First-principles data

We ran HSE06 on an O vacancy with added 2 H near the interface of SiO2 on Si(001) (model 2) (1.4 Å into the a-SiO2 from interface 1) (remark: one site in one model; not checked against measurements) and found that its binding energy (positive if bound) relative to 2 separate atoms of interstitial H 5.3 Å into the amorphous SiO2 (Fermi level at the VBM of Si) is 2.27 eV, its binding energy (positive if bound) relative to 2 separate atoms of interstitial H 5.3 Å into the amorphous SiO2 (Fermi level at mid-gap of Si) is 3.39 eV and its binding energy (positive if bound) relative to 2 separate atoms of interstitial H 5.3 Å into the amorphous SiO2 (Fermi level at the CBM of Si) is 3.65 eV.